Simulation summary

HfS₃ (P2₁/m) | r2SCAN+rVV10 | hole DOS effective mass: 2.1 m_e | effective valence band density of states (300 K): 7.8e+19 per cm³ | energy separation ΔE to the next valence band: 0.01 eV
PuCaO₂I (P2₁/m) | r2SCAN+U | mean atomic volume: 23.3 Å3/atom